Task: estimate the PBEsol result for Sn₂PbMg₃Se₆ [C2/m, #12] (remark: doubtful: it includes the strain energy of another functional's geometry).
Answer: energy of mixing from PbMgSe2 and SnMgSe2 in the R-3m structure 0.639 meV/atom